Simulation summary

crystal & space group & system & method & result \\
\hline
orthorhombic MgCu$_2$Ga$_3$ & Immm & - & r2SCAN & plasma energy in r2SCAN 6.09 eV; resistivity at 300 K of a square wire 8 nm wide in r2SCAN 20.0 μΩ cm; phonon-limited resistivity at 77 K by Ziman's formula in r2SCAN 3.02 μΩ cm; Drude lifetime of the electrons at 300 K 8.23 fs; rise of the phonon-limited resistivity with temperature at 300 K in r2SCAN 0.352 % per K; ratio of the highest to the lowest resistivity by direction in r2SCAN 1.94 \\
tetragonal SmRuGe & P4/nmm & - & r2SCAN & plasma energy in r2SCAN 3.20 eV; resistivity at 300 K of a square wire 8 nm wide in r2SCAN 71.0 μΩ cm; phonon-limited resistivity at 77 K by Ziman's formula in r2SCAN 10.61 μΩ cm; Drude lifetime of the electrons at 300 K in r2SCAN 8.2 fs; rise of the phonon-limited resistivity with temperature at 300 K in r2SCAN 0.352 % per K; ratio of the highest to the lowest resistivity by direction 1.11 \\
CaZr2Ir2 & I4/mmm & - & the bands' velocities (r²SCAN, with PBEsol's spin-orbit correction) & plasma energy in r2SCAN 3.37 eV \\
Ti$_2$InN MAX phase & - & - & r2SCAN & plasma energy in r2SCAN 3.40 eV; resistivity at 300 K of a square wire 8 nm wide in r2SCAN 54.5 μΩ cm; phonon-limited resistivity at 77 K by Ziman's formula in r2SCAN 2.89 μΩ cm; Drude lifetime of the electrons at 300 K in r2SCAN 12.6 fs; rise of the phonon-limited resistivity with temperature at 300 K in r2SCAN 0.424 % per K; ratio of the highest to the lowest resistivity by direction in r2SCAN 1.09 \\
Ta5N6 & P63/mcm & - & the bands' velocities (r²SCAN, with PBEsol's spin-orbit correction) & plasma energy in r2SCAN 2.92 eV \\
hexagonal AuSb & P6$_3$/mmc & spin-orbit: if heavy & the bands' velocities (r²SCAN, with PBEsol's spin-orbit correction) & plasma energy in r2SCAN 7.26 eV \\
BaAg2Zn3 & Cmcm & - & r2SCAN & plasma energy in r2SCAN 4.35 eV; resistivity at 300 K of a square wire 8 nm wide in r2SCAN 50.6 μΩ cm; phonon-limited resistivity at 77 K by Ziman's formula in r2SCAN 8.03 μΩ cm; Drude lifetime of the electrons at 300 K 6.97 fs; rise of the phonon-limited resistivity with temperature at 300 K in r2SCAN 0.343 % per K; ratio of the highest to the lowest resistivity by direction in r2SCAN 1.20 \\
rhombohedral Y$_8$ZrN$_6$ & R$\bar{3}$ & - & r2SCAN & plasma energy in r2SCAN 3.06 eV; resistivity at 300 K of a square wire 8 nm wide in r2SCAN 44.3 μΩ cm; phonon-limited resistivity at 77 K by Ziman's formula in r2SCAN 3.40 μΩ cm; Drude lifetime of the electrons at 300 K 13.9 fs; rise of the phonon-limited resistivity with temperature at 300 K in r2SCAN 0.421 % per K; ratio of the highest to the lowest resistivity by direction in r2SCAN 5.73 \\